Within rev-vdW-DF2, Zn(C2H5)(acac)* on Ru(0001) (acac: acetylacetonate) is found to have a max. C-H bond length (adsorbate) of 1.17 Å, a max. Zn-O bond length (adsorbate) of 2.12 Å and an intra-adsorbate C–O bond length of 1.33 Å. Ti(CH2)(CH3)* on Si-terminated TiSi(210) (cell axes b < c < a) was studied in rev-vdW-DF2, where its max. C-H bond length (adsorbate) equals 1.16 Å. Within rev-vdW-DF2, CH4 adsorbed on Mo/N-terminated β-Mo2N(001) is found to have a max. C-H bond length (adsorbate) of 1.11 Å.